First-principles data

With PET-OMat-S (machine-learned potential), we obtain for the (110) facet of cubic Cu1 Ru1 Zn2 (space group Fm3̄m) (t_film = 4.2 Å) a surface energy of 1.26 J/m². With MACE-MPA-0 (machine-learned potential), we obtain for the (112̄0) facet of trigonal Ca1 O6 Pd1 Se1 (space group P312) (t_film = 10.0 Å) a surface energy of 0.99 J/m². With r2SCAN, we obtain for the (110) facet of tetragonal In4 Mg5 Pd4 (space group I4/m) (t_film = 8.6 Å) a work function of 3.99 eV. Calculations on a neutral Rh-on-Ga antisite in RuRhGa2 (space group P4/mmm) (32-atom cell, from the pure elements) with PET-OMAD-S (machine-learned potential) yield a formation energy of 1.77 eV. With vdW-DF-cx, we obtain for sodium incorporated on the calcium sublattice in cubic Au1 Ca2 Pt1 (space group Fm3̄m) (substituted fraction x = 1/16) a density of states within about 0.4 eV of the Fermi level of 0.420 states/eV per atom. Calculations on Zr substituting for W in WGe2 (space group I4/mmm) (1 in 9) with r2SCAN yield a lattice constant a of 3.341 Å, a lattice constant c of 8.257 Å, a mean distance from the doped site to its 10 nearest neighbours of 2.774 Å and a change in volume per atom of 2.017 %. With r2SCAN, we obtain for silicon incorporated on the arsenic sublattice (site 1 of 2) in triclinic As1 Ca1 Se3 (space group P1) (substituted fraction x = 1/6) (remark: doubtful: it includes the strain energy of another functional's geometry) a substitution energy of 0.34 eV. Calculations on the (110) facet of orthorhombic Ba1 Cd2 (space group Imma) (t_film = 11.0 Å) with MS0 (remark: doubtful: it includes the strain energy of another functional's geometry) yield a surface energy of 0.61 J/m². With TM, we obtain for triclinic Mo2 Si16 W9 (space group P1) (small pair separation) (remark: doubtful: it includes the strain energy of another functional's geometry) an interaction energy of the pair (negative for attraction) of -1.632 eV. With PBEsol, we obtain for the (101̄0) facet of rhombohedral Ba1 Ge2 Ni1 (space group R3̄m) (t_film = 11.7 Å) a work function of 3.40 eV. With OFR2, we obtain for orthorhombic Au1 Ta2 W1 (space group Ama2) (remark: doubtful: it includes the strain energy of another functional's geometry) an energy of mixing from W3Au and Ta3Au in the Pm-3n structure of -6.413 meV/atom. With r2SCAN, we obtain for palladium incorporated on the copper sublattice in orthorhombic Cu2 Ga1 Pt5 (space group Pbam) (substituted fraction x = 1/8) a substitution energy of 0.31 eV. With PBEsol, we obtain for tetragonal Fr2 I4 Sn1 (space group I4/mmm) a hole mass (harmonic mean over directions) of 0.115 m_e, a shear modulus (Hill average) of 4.90 GPa, a Young's modulus (Hill average) of 13.08 GPa, an elastic constant C11 of 33.23 GPa and an elastic constant C12 of 2.09 GPa. Calculations on the (100) facet of orthorhombic Mo1 O4 Sr1 (space group Cmcm) (t_film = 3.8 Å) with HSE06 yield a surface energy of 0.28 J/m². Calculations on a neutral vacant antimony site in tetragonal Ag1 Ba2 O6 Sb1 (space group I4/m) (supercell size: 50 atoms, reference: pure elements) with LDA (remark: doubtful: it includes the strain energy of another functional's geometry) yield a formation energy of 9.54 eV. With LDA, we obtain for the (100) surface of InAl8 (space group I4/mmm) (4.4 Å film) (remark: doubtful: it includes the strain energy of another functional's geometry) a surface energy of 1.09 J/m². Calculations on a neutral vacant calcium site (site 1 of 4) in orthorhombic Ca6 Pt1 Rh1 (space group Amm2) (supercell size: 24 atoms, reference: pure elements) with HSE06 (remark: doubtful: it includes the strain energy of another functional's geometry) yield a formation energy of 1.94 eV. Calculations on the (100) facet of tetragonal Ag1 Sb4 Sn5 (space group I4/mmm) (t_film = 12.0 Å) with BEEF-vdW (remark: doubtful: it includes the strain energy of another functional's geometry) yield a surface energy of 0.18 J/m². With revTPSS, we obtain for the (112̄0) facet of rhombohedral Cr1 Fr1 Se2 (space group R3m) (t_film = 7.7 Å) an electron affinity of 2.16 eV. Calculations on the (001) facet of triclinic Na1 O4 S1 (space group P1̄) (t_film = 11.5 Å) with r2SCAN yield a surface energy of 0.27 J/m². Calculations on Al substituting for Ge (next to 1 Ga and 2 Ge) in Ca3Ga2Ge4 (space group C2/m) (1 in 12) with MACE-MPA-0 (machine-learned potential) yield a substitution energy of 0.25 eV. With r2SCAN, we obtain for a neutral vacant indium site (site 2 of 3) in monoclinic In3 S6 Sc1 (space group P2₁/m) (periodic cell with 40 atoms) a calculated widest gap near the Fermi level of 1.050 eV and a calculated gap between filled and empty levels of 0.230 eV. Calculations on the (101̄1) facet of rhombohedral Al1 Fe3 Ge1 (space group R3̄m) (t_film = 16.8 Å) with HISS (remark: doubtful) yield a work function of 4.29 eV. With r2SCAN, we obtain for a (001)-oriented film of Y1 Zn3 (around 10 Å in thickness) a work function of 3.19 eV.